DFT results

[r2SCAN+rVV10] Si(111) capped by a monolayer of Cl, one on each topmost Si, etch step Cl(g) → Cl (on the site's own Si), with the surface's Si-Si and Si-Si (the named bond) parted (the first reaction of Cl• near the Si-Si back bond of (*Si)2SiCl2; once the site has reacted with 1 Cl2), 1.15 nm² cell (remark: an adsorbed atom starts beneath the surface; includes the strain of a crowded layer; its electronic state is in doubt): new Si–Cl bond length in the product = 2.04 Å